DFT results

Q: What does r2SCAN+rVV10 give for ordered PbSe$_{0.75}$S$_{0.25}$ in No. 221?
A: The bulk modulus is 56 GPa.

Q: What does HSE06 give for Na$_2$B$_{14}$P$_2$O$_4$N$_{15}$H$_3$ in No. 2?
A: The calculated least direct gap is 5.78 eV.

Q: What does r2SCAN, quasi-harmonic to first order give for CdAl$_2$S$_4$ (cadmium aluminum sulfide) in No. 7?
A: The mean linear thermal expansion at 300 K by r2SCAN is 7.7 10⁻⁶/K, the mean linear thermal expansion from 300 to 1000 K by r2SCAN is 8.6 10⁻⁶/K, the mean Grüneisen parameter at 300 K by r2SCAN is 0.57 and the thermal pressure coefficient at 300 K by r2SCAN is 0.88 MPa/K.

Task: estimate the PET-MAD, in a cluster expansion on structures that the potential relaxed and DFT didn't result for intermetallic Y$_2$Zn$_{15}$Al$_2$ in No. 166 (pair: Al Zn) (remark: not scaled to DFT).
Answer: ordering energy by a learned potential's cluster expansion, scaled to DFT 8 meV per atom

Task: estimate the r2SCAN result for the (110) face of CaSO$_4$ in No. 141.
Answer: surface energy 0.56 J/m2

Task: estimate the r2SCAN result for AgPbZrNbO$_6$ in No. 146.
Answer: density 7.43 g/cm³, energy above competing phases 64 meV/atom and cohesive energy 5.88 eV/atom

Task: estimate the HSE06 result for LuBr3 in R-3c.
Answer: calculated least direct gap 5.27 eV

Q: What does BSE on r2SCAN give for NbNOF$_6$ in No. 101?
A: The linear dichroism of the O K edge is 14.56 Mb and the depth of the O K edge's first peak under the conduction band by the Bethe-Salpeter equation is 7.7 eV.

Q: What does r2SCAN give for Cm$_2$Fe$_3$Ge in No. 166?
A: The bulk modulus is 93 GPa.

Q: What does r2SCAN give for intermetallic Zn$_{11}$Tl in No. 141?
A: The volume is 16.1 Å³/atom.

Task: estimate the r2SCAN result for Mg$_2$Cd$_2$InAsSe$_4$ in No. 160.
Answer: bulk modulus 52 GPa

Task: estimate the r2SCAN result for ScO$_2$ (scandium oxide) in No. 12.
Answer: lattice thermal conductivity along a at 300 K by the Boltzmann equation in r2SCAN 26.32 W/(m K), lattice thermal conductivity along b at 300 K by the Boltzmann equation in r2SCAN 24.51 W/(m K), lattice thermal conductivity along c at 300 K by the Boltzmann equation in r2SCAN 22.38 W/(m K), free path beyond which half of the heat is carried at 300 K by the Boltzmann equation in r2SCAN 27.0 nm, mean lattice thermal conductivity with one isotope of each element at 300 K by the Boltzmann equation in r2SCAN 24.42 W/(m K) and share of the heat-carrying phonons' scattering that is by four-phonon collisions at 300 K by the Boltzmann equation in r2SCAN 3.8 %

Q: What does r2SCAN+rVV10 give for CoAl$_2$Ta$_3$O$_6$F$_{12}$ in No. 147 (without spin polarization)?
A: The volume is 11.9 Å³/atom.

Q: What does r2SCAN give for Li$_2$CuTaS$_4$ (lithium copper tantalum sulfide) in No. 111?
A: The bulk modulus is 17 GPa.

Task: estimate the r2SCAN result for In$_3$SnSi$_4$O$_{14}$ in No. 3.
Answer: bulk modulus 153 GPa

Q: What does LDA give for NaLaScTaO$_6$ in No. 7?
A: The electronic permittivity is 4.93, the lowest optical vibration at Γ is 85 cm⁻¹, the highest vibration at Γ, with the longitudinal shift is 825 cm⁻¹ and the mean frequency of the polar vibrations is 182 cm⁻¹.

Q: What does r2SCAN+rVV10 give for CdCr2Te3 in I-4m2?
A: The magnetic moment is 1.33 μB/atom.

Q: What does DD-r2SCANH with spin-orbit coupling give for ZnGa$_{12}$As$_2$Te$_{13}$ in No. 8?
A: The excess of the least direct gap over the band gap by DD-r2SCANH is 0.12 eV.

Task: estimate the linear response in r2SCAN result for Mo2CuIn8 in P4/mmm (spin-orbit: if heavy).
Answer: electron-phonon coupling λ 0.24

Q: What does r2SCAN give for intermetallic Fe$_3$Co$_2$Rh$_3$ in No. 166?
A: The shear modulus is 99 GPa and the Young's modulus is 257 GPa.

Task: estimate the the Boltzmann equation for a metal (on r2SCAN's electron-phonon coupling, with PBEsol's spin-orbit correction) result for intermetallic RhIr$_2$Sn$_3$ in No. 38 (spin-orbit: if heavy).
Answer: phonon-limited resistivity at 300 K in r2SCAN, with any correction for spin-orbit coupling 6.67 μΩ cm, phonon-limited resistivity at 300 K along the best direction 2.42 μΩ cm, ratio of the highest to the lowest resistivity by direction 26.34, mean free path of electrons at 300 K in r2SCAN, with any correction for spin-orbit coupling 23.8 nm, Drude lifetime of the electrons at 300 K in r2SCAN, with any correction for spin-orbit coupling 25.7 fs and resistivity at 300 K of a square wire 8 nm wide in r2SCAN, with any correction for spin-orbit coupling 4.4 μΩ cm

Q: What does DD-r2SCANH with spin-orbit coupling give for LiIn$_4$AlSe$_3$S$_5$ in No. 160?
A: The calculated band gap is 1.79 eV.

Task: estimate the Boltzmann equation in PET-MAD, on a structure that the potential relaxed and DFT didn't result for MoGaGe2 in P42/mnm (temperature: 300).
Answer: mean lattice thermal conductivity at 300 K by the Boltzmann equation in a learned potential 4.18 W/(m K), lattice thermal conductivity in its best direction at 300 K by the Boltzmann equation in a learned potential 4.29 W/(m K), lattice thermal conductivity in its worst direction at 300 K by the Boltzmann equation in a learned potential 3.96 W/(m K), ratio of the best direction's lattice thermal conductivity to the worst's at 300 K by the Boltzmann equation in a learned potential 1.08, mean lattice thermal conductivity with one isotope of each element at 300 K by the Boltzmann equation in a learned potential 4.34 W/(m K) and mean width of the phonons, as a share of their frequency, at 300 K by the Boltzmann equation in a learned potential 1.37 %

Task: estimate the r2SCAN result for the (201) face of Zn$_2$Ge$_2$AsP$_3$ in No. 5.
Answer: surface energy 0.89 J/m2

Q: What does r2SCAN+U give for NiPtO$_4$ (nickel platinum oxide) in No. 91?
A: The density is 7.43 g/cm³ and the energy above competing phases is 99 meV/atom.

Task: estimate the r2SCAN result for CdGaAsS in No. 25.
Answer: formation energy -0.61 eV/atom

Task: estimate the r2SCAN result for Tb$_5$P$_2$S$_3$ in No. 71.
Answer: density 7.19 g/cm³, energy above competing phases 2 meV/atom and states at Fermi level 0.32 per eV per atom

Q: What does perturbation theory (r2SCAN) give for In$_4$Se$_3$ (indium selenide) in No. 58 (temperature: 600, bands: hse06, carriers: holes, doping: 19)?
A: The electronic permittivity, as AMSET was given it is 12.0.

Task: estimate the HSE06 result for SrBi2O6 in P-31m.
Answer: calculated least direct gap 2.91 eV and calculated band gap with spin-orbit coupling 2.81 eV
In the lab, it shows an optical gap of 2.0 eV (diffuse reflectance).

Q: What does r2SCAN give for NaTl2Cl3 in Cmmm?
A: The magnetic moment is 0.00 μB/atom.

Task: estimate the r2SCAN result for c-BN (temperature: 620, grain: 20).
Answer: lattice thermal conductivity in its best direction at 620 K by the Boltzmann equation in r2SCAN 417.34 W/(m K), mean lattice thermal conductivity with one isotope of each element at 620 K by the Boltzmann equation in r2SCAN 626.43 W/(m K), share of the heat-carrying phonons' scattering that is by four-phonon collisions at 620 K by the Boltzmann equation in r2SCAN 6.0 %, free path beyond which half of the heat is carried at 620 K by the Boltzmann equation in r2SCAN 62.4 nm, lattice thermal conductivity along a at 620 K by the Boltzmann equation in r2SCAN 417.34 W/(m K) and lattice thermal conductivity along b at 620 K by the Boltzmann equation in r2SCAN 417.34 W/(m K)

Q: What does perturbation theory (r2SCAN) give for Ag2ZnTiTe4 in I-42m (temperature: 600, bands: hse06, carriers: holes, doping: 19)?
A: The electronic permittivity, as AMSET was given it is 10.6.